First-principles data

| compound | symmetry | functional | result |
|---|---|---|---|
| HfRhPdGa | F-43m | r2SCAN meta-GGA | mass density 12.03 g/cm3; energy relative to competing phases 74 meV atom⁻¹; cohesive energy E_c 5.49 eV atom⁻¹; density of states at the Fermi energy 0.59 per eV per atom |
| monoclinic Ba7PbCl16 | Pm, no. 6 | r2SCAN+rVV10 | mass density 4.21 g/cm3; energy relative to competing phases 2 meV atom⁻¹; cohesive energy E_c 4.48 eV atom⁻¹ |
| hexagonal MgPt2Si | P-6m2, no. 187 | r2SCAN meta-GGA | mass density 10.92 g/cm3; cohesive energy E_c 5.08 eV atom⁻¹; density of states at the Fermi energy 0.261 per eV per atom |
| monoclinic H2B2P2O7 | C2, no. 5 | r2SCAN meta-GGA | mass density 2.35 g/cm3; energy relative to competing phases 39 meV atom⁻¹; cohesive energy E_c 5.35 eV atom⁻¹ |
| tetragonal Ti2NbB2 | P4/mbm, no. 127 | r2SCAN meta-GGA | mass density 5.80 g/cm3; energy relative to competing phases 118 meV atom⁻¹; cohesive energy E_c 6.24 eV atom⁻¹; density of states at the Fermi energy 0.73 per eV per atom |
| CoPdBeAl | P4mm | r2SCAN meta-GGA | mass density 7.36 g/cm3; cohesive energy E_c 4.60 eV atom⁻¹; density of states at the Fermi energy 0.244 per eV per atom |
| monoclinic FeGaO2(OH)2 | Pm, no. 6 | r2SCAN+rVV10 | mass density 4.95 g/cm3; cohesive energy E_c 4.61 eV atom⁻¹ |
| hexagonal NaBaP | P-62m, no. 189 | r2SCAN meta-GGA | mass density 3.72 g/cm3; energy relative to competing phases -72 meV atom⁻¹; cohesive energy E_c 3.15 eV atom⁻¹ |
| CsRbAu | Cmcm | r2SCAN meta-GGA | mass density 4.23 g/cm3; energy relative to competing phases 26 meV atom⁻¹; cohesive energy E_c 1.84 eV atom⁻¹; density of states at the Fermi energy 0.53 per eV per atom |
| LaZnGeI | P-3m1 | r2SCAN+D4 | mass density 5.72 g/cm3; energy relative to competing phases 21 meV atom⁻¹ |
| rhombohedral Mg2ScSbO6 | R3, no. 146 | r2SCAN meta-GGA | mass density 4.68 g/cm3; energy relative to competing phases 16 meV atom⁻¹; cohesive energy E_c 5.44 eV atom⁻¹ |
| monoclinic MgScAlO4 | P21/m, no. 11 | r2SCAN meta-GGA | mass density 3.52 g/cm3; cohesive energy E_c 6.35 eV atom⁻¹ |
| cubic Ti2RuIr | Fm-3m, no. 225 | DFT (PBEsol) | mass density 11.27 g/cm3; density of states at the Fermi energy 1.02 per eV per atom |
| hexagonal ZrNiIn | P-62m, no. 189 | r2SCAN+rVV10 | mass density 8.39 g/cm3; energy relative to competing phases 10 meV atom⁻¹; cohesive energy E_c 5.01 eV atom⁻¹; density of states at the Fermi energy 0.32 per eV per atom |
| triclinic Bi2HgSnF5 | P-1, no. 2 | r2SCAN meta-GGA | mass density 7.48 g/cm3; energy relative to competing phases 94 meV atom⁻¹; cohesive energy E_c 3.28 eV atom⁻¹; density of states at the Fermi energy 0.03 per eV per atom |
| cubic MgRu2Sb | Fm-3m, no. 225 | r2SCAN meta-GGA | mass density 9.47 g/cm3; energy relative to competing phases 39 meV atom⁻¹; cohesive energy E_c 4.45 eV atom⁻¹; density of states at the Fermi energy 0.35 per eV per atom |